Computed values

| formula | space group | system | functional | remark | surface energy per unit area [J/m2] |
|---|---|---|---|---|---|
| OsTe2 | Pnnm | (010) surface, 6.4 Å film | MACE-MPA-0 (machine-learned potential) | - | 0.73 |
| rhombohedral As3 Cd4 Na1 | R-3m | (11-20) facet, 8.9 Å slab | HSE06 | doubtful: it includes the strain energy of another functional's geometry | 0.47 |
| orthorhombic Al1 Mn1 | Pmma | (100) facet, 21.3 Å slab | PBEsol | - | 1.94 |
| hexagonal Al3 Ir1 | P63/mmc | (0001) facet, 15.5 Å slab | PBEsol | - | 1.62 |